We ran HSE06-D3(BJ) on r2SCAN+rVV10 geometries on one H2O molecule on free-standing graphene with a four-atom hole (one C and its three neighbours) (remark: r2SCAN+rVV10 missed its lab check on the few such cases measured; partly strain, at r2SCAN+rVV10's lattice constant) and found that its energy relative to the free gas (at the transition state for passing through) is 2.88 eV.

We ran optB88-vdW//rev-vdW-DF2 on AlH(CH3)2* → AlH(CH3)* + CH3* on iPr-amd-precovered (1.2 nm⁻²) Al/Ni-terminated NiAl(110) (1.64 nm² cell, iPr-amd: N,N'-diisopropylacetamidinate) (remark: this method puts whole depositions too far uphill) and found that its reaction energy (each species adsorbed separately) is 0.37 eV.

We ran vdW-DF2 on ZrCl4 on the bare TaC(100) surface (associative (non-dissociative) adsorption at 0.78 nm⁻²) (remark: the same calculation in r2SCAN+rVV10 missed its lab check) and found that its adsorption energy (negative if bound) is -2.92 eV.

When W substituting for Al at the Σ7 (321)[-111] symmetric tilt grain boundary in CsCl-type RuAl (1.0 solute atoms per nm²) is calculated with PBEsol + Landauer transport (remark: the same calculation in r2SCAN missed its lab check on pure metals' clean boundaries; the solute hardly binds there; the solute's site lies off the boundary plane; may not be converged), the specific resistance added to the clean boundary's is 0.24 fΩ m², the specific resistance is 1.31 fΩ m², the mean electron reflection probability is 64.1 % and the Landauer conductance per area is 0.4907 ×10¹⁵ S/m².

When a surface O atom (bonded to Zn, and to Si of the adsorbate; 0.6 Å above the adsorbate-free surface's top heavy atom) beside the adsorbed product of the step SiCl3* → SiCl2* + Cl* (earlier: Si2Cl6 dissociates at its bond to SiCl3; SiCl3 = trichlorosilyl) on clean wz-ZnO(10-10) surface (areal coverage of 0.75 per square nanometer) is calculated with r2SCAN on r2SCAN+rVV10 geometries (remark: the product may have lower forms), the Bader charge of O (ground state) is -1.46 e and the Bader charge of O (with the core hole, counting its charge) is -0.86 e.

When CH3 adsorbed on Ir(100) is calculated with optB88-vdW//rev-vdW-DF2 (remark: the same calculation in rev-vdW-DF2 missed its lab check on binding energies), the harmonic free energy of adsorption at 10 Pa (200 °C) is -1.02 eV, the harmonic free energy of adsorption at 10 Pa (300 °C) is -0.78 eV and the harmonic free energy of adsorption at 10 Pa (400 °C) is -0.53 eV.

We ran HISS on interstitial H in amorphous In-Ga-Zn-O with an In:Ga:Zn atomic ratio of 2:3:1 (Δμ = 0 relative to ½H2, EF = CBM, sample 5 with 174 atoms) (remark: a learned potential made the glass; not checked against measurements) and found that its formation energy at the most stable site (charge +1) is -0.87 eV.

When an O vacancy with added H (charge +3; 0.9 Å into the amorphous HfO2 from the interface; nearest its centre are H at 0.0 Å, O at 1.0 Å and Hf at 2.8 Å) in a stack of amorphous SiO2 capped with amorphous HfO2 is calculated with PBEsol on HSE06 geometries (remark: atoms' shifts narrowly missed their lab check; one small model of the interface; includes a wider rearrangement of the stack; atoms move off their sites; the passivant doesn't stay bonded at the defect), the initial-state O 1s binding-energy shift caused by the defect (one atom 3.1 Å from the defect's centre, the lower in value of 2 sorts there) is 0.27 eV, the initial-state O 1s binding-energy shift caused by the defect (one atom 3.1 Å from the defect's centre, the higher in value of 2 sorts there) is 1.10 eV, the initial-state Hf 4f binding-energy shift caused by the defect (one atom 3.1 Å from the defect's centre) is 0.45 eV, the initial-state O 1s binding-energy shift caused by the defect (one atom 3.2 Å from the defect's centre) is 0.62 eV, the initial-state O 1s binding-energy shift caused by the defect (one atom 3.3 Å from the defect's centre) is 0.51 eV and the initial-state O 1s binding-energy shift caused by the defect (one atom 3.5 Å from the defect's centre) is 0.50 eV.

When diffusion of the pair of substitutional Ru and a vacancy on Al sites in bulk Al3Sc is calculated with PBEsol (remark: the same calculation in r2SCAN missed its lab check), the migration barrier is 2.00 eV.

We ran HSE06 on interstitial O near the interface of SiO2 on the polar faces of 4H-SiC (model 3) (4.6 Å into the 4H-SiC from interface 1, the Si face, (0001), of 4H-SiC against SiO2, bonded to 1 C + 1 Si at charge 0, bonded to 3 Si at charge -2) (remark: one site in one model; a metastable level; this method missed its lab check) and found that its transition level above valence band of 4H-SiC (-1/-2) is 2.14 eV, its transition level below conduction band of 4H-SiC (-1/-2) is 1.00 eV, its transition level above valence band of amorphous SiO2 (-1/-2) is 4.60 eV and its transition level below conduction band of amorphous SiO2 (-1/-2) is 2.87 eV.

We ran r2SCAN with semicore states on an O atom (bonded to 1 In, 2 Ga and 1 Zn at 1.94 to 2.10 Å) (the lower in coupling of 2 such) in amorphous In-Ga-Zn oxide (In:Ga:Zn = 1:2:1) (defect-free, quenched sample 8) (remark: such values missed their lab check; a learned potential made the glass) and found that its quadrupole coupling C_Q of ¹⁷O is -2.47 MHz.

When the reaction Co(CH2CHCH2)(CO)3* → Co(CH2CHCH)(CO)3* + H* on Co/Si-terminated CoSi(100) precovered with 2.6 N(CH3)2 per nm² (1.56 nm² cell) is calculated with RPBE//rev-vdW-DF2, the energy of the transition state relative to the gas-phase reactant is 1.00 eV and the energy of the transition state less that on the clean surface, both relative to the gas is 0.89 eV.